{"formula": "ordered TiTa₀.₅Nb₀.₅Co₆", "sg": "P4/mmm", "case": "uniaxial strain ε = -0.8% along [100]", "xc": "r2SCAN", "cell length c [Å]": 3.581, "mass per unit volume [g/cm3]": 9.833, "mean nearest-neighbour (NN) spacing [Å]": 2.502, "shortest Co nearest-neighbour distance [Å]": 2.489, "maximum first-shell Co–neighbour separation r_max [Å]": 2.550, "strain averaged over the two transverse directions [%]": 0.269}
{"formula": "ordered AgBTe₀.₂₅S₀.₂₅Se₁.₅", "sg": "P1", "xc": "PBEsol", "mean atomic volume [Å³ per atom]": 18.6}
{"formula": "PbGe₄SiN₈", "sg": "I-4", "case": "uniaxial strain ε = +1.6% along [001]", "xc": "HSE06", "calculated minimum direct band gap [eV]": 2.743, "strain energy [meV atom⁻¹]": 1.453, "uniaxial stress (tension positive) [GPa]": 2.615}
{"formula": "FePt₂Co₆", "sg": "C2/m", "xc": "MACE-MPA-0 (machine-learned potential)", "mean atomic volume [Å³ per atom]": 12.3}
{"formula": "Co5GaAl4", "sg": "P4/mmm", "xc": "SOGGA", "mean atomic volume [Å³ per atom]": 11.2}
{"formula": "NaAg₂AlBr₆", "sg": "Fm-3m", "xc": "MS-B86bl", "ΔE_f [eV/atom]": -0.56}
{"formula": "NbGe₂", "sg": "I4/mmm", "case": "-1.5% (001) biaxial strain", "xc": "vdW-DF2", "mean atomic volume [Å³ per atom]": 17.8}
{"formula": "Nb₂Pd₃Ag", "sg": "P4mm", "xc": "HSE06", "remark": "doubtful: it includes the strain energy of another functional's geometry", "ΔE_f [eV/atom]": -0.27}
{"formula": "Pt₃Ni₃Cd₂", "sg": "Pmmm", "xc": "SevenNet-0 (machine-learned potential)", "lowest optical-branch frequency at the BZ center (negative for an imaginary mode) [1/cm]": 55.86}
{"formula": "CoNi2Zn", "sg": "P4/mmm", "xc": "PET-OMat-S (machine-learned potential)", "elastic constant C44 [GPa]": 89.68, "VRH Poisson's ratio": 0.350}
{"formula": "Mn₁₄VCo", "sg": "P4/mmm", "xc": "MACE-MPA-0 (machine-learned potential)", "elastic constant C44 [GPa]": 95.98, "VRH Poisson's ratio": 0.375, "polycrystalline longitudinal elastic wave velocity v_l [km/s]": 4.437, "polycrystalline shear wave velocity [km/s]": 1.985, "Debye temperature (elastic) [K]": 296.5}
{"formula": "Hf₂RuAl₃", "sg": "P6₃/mmc", "xc": "MACE-MPA-0 (machine-learned potential)", "ΔE_f [eV/atom]": -0.60}